Calculated properties

trigonal Al2Cu (P-3m1), uniaxial strain ε = +0.5% along [1-100] by DFT (PBEsol) => density of states within about 0.2 eV of the Fermi level 0.244 states/eV per atom, mean Fermi velocity 10.06 10⁵ m/s, energy relative to the unstrained cell 0.059 meV/atom, uniaxial stress, positive in tension 0.523 GPa
tetragonal TiS (P4/nmm) by DFT (r2SCAN) => density of states within about 0.2 eV of the Fermi level 0.803 states/eV per atom, mean Fermi velocity 2.995 10⁵ m/s
V2RuCoSi2 (R-3m), -1.5% biaxial strain in the (0001) plane by LAK => density of states within about 0.2 eV of the Fermi level 0.806 states/eV per atom
B2 HfRu by MS2 => density of states within about 0.2 eV of the Fermi level 0.195 states/eV per atom, mean Fermi velocity 8.464 10⁵ m/s
trigonal ZrNbS3Te (P3m1) by SCAN => density of states within about 0.2 eV of the Fermi level 0.743 states/eV per atom
tetragonal Tl2SbBi (P4/mmm) by vdW-DF2 => density of states within about 0.2 eV of the Fermi level 0.453 states/eV per atom
Ni6InAs (P4/mmm), -0.5% biaxial strain in the (001) plane by DFT (PBE) (remark: doubtful) => density of states within about 0.2 eV of the Fermi level 0.628 states/eV per atom
HfTiSi2 (Pmc21), -2% uniaxial strain along [010] by WC => density of states within about 0.2 eV of the Fermi level 0.260 states/eV per atom
orthorhombic Cd3PAs (Pmm2) by DFT (PBE) => density of states within about 0.2 eV of the Fermi level 0.105 states/eV per atom
rhombohedral TiCuW2 (R3m) by DFT (PBEsol) => density of states within about 0.2 eV of the Fermi level 1.071 states/eV per atom, Drude plasma energy (mean over directions) 4.862 eV, Drude plasma energy (in the basal plane) 5.490 eV, Drude plasma energy (along c) 3.260 eV, resistivity times mean free path, ρλ (mean over directions) 7.952 10⁻¹⁶ Ω m², resistivity times mean free path, ρλ (in the basal plane) 6.382 10⁻¹⁶ Ω m²
monoclinic Si4C3Ge (Cm), uniaxial strain ε = -4.5% along [100] by DFT (PBEsol) => density of states within about 0.2 eV of the Fermi level 0.119 states/eV per atom, uniaxial stress, positive in tension -12.50 GPa
rhombohedral Co3NiSi4 (R3) by rSCAN => density of states within about 0.2 eV of the Fermi level 0.375 states/eV per atom